Q: What does r²SCAN ΔSCF on r²SCAN+rVV10 geometries give for a Cl atom (bonded to Si, and to Zr of the surface; one of 3 alike) of intact adsorbed Si2Cl6 on bare monoclinic ZrO2(-111) (coverage 0.75 per nm²) (remark: its lab check passed, but had no case like this; at best metastable, as a reacted form is lower)?
A: The Cl 2p3/2 binding energy (referenced to the vacuum level of the adsorbate-free surface, calibrated to one measured line) is 204.62 eV.

Task: estimate the r²SCAN ΔSCF on r²SCAN+rVV10 geometries result for an O atom (bonded to N and 2 Hf of the surface) of reacted atomic O (turned into H2NO (with NH2 from the slab, on Hf)) on HfO2(001) (monoclinic, aminated, 3.8 bridging NH2 + 3.8 bridging OH per nm²) (coverage 0.95 per nm²) (remark: its lab check passed, but had no case like this; the surface is metastable, as it has a lower form; other products may be lower).
Answer: O 1s binding energy (referenced to the vacuum level of the adsorbate-free surface, calibrated to one measured line) 536.31 eV, ΔE_B(O 1s) relative to the substrate line 1.60 eV, initial-state contribution to the O 1s core-level shift relative to the substrate peak 0.83 eV and O 1s final-state shift vs. the substrate line 0.77 eV

Task: estimate the HSE06 hybrid DFT result for the H_i–Ca_Ga complex in monoclinic Ga2O3 (on the Ga site with 6 O neighbours at a mean 2.00 Å, net spin 1 μB at charge +1 and 0 μB at charge 0) (remark: such barriers missed their lab check, and real ones can be far lower).
Answer: classical barrier for electron capture at charge state +1 (configuration-coordinate diagram) 0.99 eV

Q: What does r²SCAN ΔSCF on r²SCAN+rVV10 geometries give for a C atom (in C10H10Ni; bonded to H and 2 C, and to C of the surface) of reacted NiCp2 (turned into C11H13Ni (with CH3 from the slab, on Si)) on α-cristobalite SiO2 (101) with a trimethylsiloxy grafting density of 2.4 nm⁻² and a surface OH density of 2.4 nm⁻² (coverage 0.61 per nm²) (remark: its lab check passed, but had no case like this; one of several forms of this termination; other products may be lower)?
A: The C 1s binding energy (referenced to the vacuum level of the adsorbate-free surface, calibrated to one measured line) is 289.50 eV.

Task: estimate the r²SCAN on r²SCAN+rVV10 geometries result for a surface Si atom (bonded to H and 2 Si, and to O of the adsorbate; 1.5 Å below the adsorbate-free surface's top heavy atom) beside reacted SO2 (inserted into a surface Si-Si bond) on OH/H-terminated Si(100)-(2×1) (one of each per dimer, all OH on the same side of the dimer row) (coverage 0.85 per nm²) (remark: the surface is metastable, as it has a lower form; other products may be lower).
Answer: ground-state Bader charge of Si 1.31 e and net Bader charge of the core-ionized silicon atom, core-hole charge included 0.41 e

Q: What does a mean-field microkinetic model on rev-vdW-DF2 (worse than guessing on published processes) give for the two-step (EtCp)2MoH2–HCOOH sequence for thermal ALD of Mo on Mo(110) (doses: 10 Pa for 2 s then 100 Pa for 10 s, with 5 s purges) (remark: this model missed its lab check; the precursor already loosens a ligand as it lands; the model has no sink for the precursor's carbon, so any that stays limits growth; no sign that the precursor is stable; saturation is unsure, as dense layers rebuild the surface; rests on which adsorbates are assumed to crowd each other; the precursor may go on decomposing, so the real window may end far lower; the film may be impure)?
A: The high-temperature end of the ALD window for a scan from 50 to 400 °C is 400 °C.